Simulation summary

MACE-MPA-0 (machine-learned potential) predicts that Zn₂SnGeO₆ (R3, No. 146) (remark: without LO-TO splitting) has a highest zone-center phonon frequency of 607 cm-1.
PET-OMat-S (machine-learned potential) gives Hf2Zr2TiN5 (Immm) (-1% biaxial strain in the (010) plane) an energy relative to the unstrained cell of 4.087 meV/atom and a mean in-plane stress, positive in tension of -5.820 GPa.
GGA-PBEsol gives TeSe₃ (P4/mmm, No. 123) (+0.8% uniaxial deformation along [001]) (remark: without LO-TO splitting) a highest zone-center phonon frequency of 169 cm-1.
GGA-PBE gives ScAlO3 (R3c) (+1.2% uniaxial strain along [11-20]) (remark: doubtful) a mean electron effective mass of 2.75 m_e.
optB88-vdW predicts that Y2Ge2Te5 (P3m1) (P3m1 order with 36% unlike pairs) (remark: doubtful: it includes the strain energy of another functional's geometry) has a formation energy of -0.9 eV/atom.
DFT-LDA gives Al3PAs2 (Imm2) (remark: without LO-TO splitting) a highest zone-center phonon frequency of 422 cm-1.
GGA-PBEsol predicts that GeSi3O8 (P312) (P312 order with 38% unlike pairs) has a formation energy of -2.6 eV/atom.
PET-OMAD-S (machine-learned potential) gives ordered Hf₀.₅Ti₀.₅O₂ (I4̄m2, No. 119) (+2% uniaxial deformation along [001]) a volume of 13 Å³/atom.